First-principles data

transition-state theory on r2SCAN+rVV10 gives the reaction MoCl5 → MoCl4* + Cl* at a full inhibitor layer of 3-hexyne (bound by hexyne → C6H9* + ½ H2; 3.2 per nm²) on clean Ru(0001) surface (1.57 nm² surface unit cell, gas-phase pressure of 10 Pa) (remark: not checked against measurements; a product has no bond to the surface, and might desorb; an unconfirmed saddle; each molecule is taken to wait as the bound ion; with estimated vibrations) a log10(k_−1/s⁻¹) for the reverse step at 400 °C of 6.6.
ωB97M-V//r2SCAN+rVV10 gives Ta(NMe2)5 adsorbed on amorphous SiO2 with 4.1 OH per nm² (coverage 0.69 per nm², reacted: TaC10H31N5 (with H from the surface, on O)) (remark: the same calculation in r2SCAN+rVV10 missed its lab check; one small patch, and a learned potential made the glass; the surface is metastable, as it has a lower form; other products may be lower) an E_ads for reactive adsorption from the gas phase (negative if exothermic) of -2.34 eV.